Calculated properties

TaPt2S2Se4 in P3m1, on the lattice of TaSn2S2Se4; r2SCAN+rVV10; avg. NN distance rNN: 2.510 angstrom; average of the 6 shortest interatomic distances from the Pt site: 2.488 angstrom